A sheet of platinum(IV) selenide (uniaxial strain of +1% in the sheet plane, transverse to the shortest primitive vector) was studied in WC, where its calculated E_g^dir equals 1.510 eV.
Within r²SCAN, Ru2PtCoAl (I4mm) is found to have a DOS within ~0.2 eV of E_F of 0.994 states/eV per atom, a spin polarization near E_F of -2.10 % and a maximum site-projected spin moment of 1.968 μ_B.
Within DFT-LDA, cubic boron monoarsenide (F-43m) ([110]–[001] shear strain: +1.12%) (remark: doubtful) is found to have a m_e* of 0.29 m0.
Within GGA-PBE, 2H-zinc(II) sulfide ((0001)-plane biaxial strain: -1.5%) is found to have an energy relative to the unstrained structure of 4.476 meV/atom and an average in-plane normal stress (+ tensile, − compressive) of -2.254 GPa.
KAsO2 (R-3m) was studied in PW91, where its hole effective mass (harmonic mean over directions) equals 1.984 m0.
G-phase Ta6Co16Si7 was studied in GGA-PBE, where its lattice parameter a equals 11.16 angstrom. As measured, it has a = 11.222 Å (Th6Mn23 type (G phase)).
Within GGA-PBEsol, LaSb2AlO6 (R3) (at 7.5 GPa) is found to have an atomic volume of 12.8 Å³ per atom.
Ti2ZrC3 (I4/mmm) was studied in SCAN (remark: doubtful: it includes the strain energy of another functional's geometry), where its heat of formation equals -0.95 eV atom⁻¹.
A sheet of stannous oxide (under an in-plane biaxial strain of +0.5%) was studied in GGA-PBE (remark: doubtful: the differences between the cells may be largely numerical noise or rounding; without LO-TO splitting), where its highest optical phonon frequency at Γ equals 555 cm⁻¹.
WMo5N6 (C2/m) was studied in GGA-PBEsol (remark: without LO-TO splitting), where its highest optical phonon frequency at Γ equals 633 cm⁻¹.
Within DFT-LDA, a sheet of ZrSnSe4 (uniaxial strain of +2.4% in the sheet plane, transverse to the shortest primitive vector) is found to have a WF of 5.95 eV.
Sc2GeSiO7 (Cm) was studied in GGA-PBE, where its mean distance d_avg of the 4 nearest atoms from the Ge site equals 1.763 angstrom.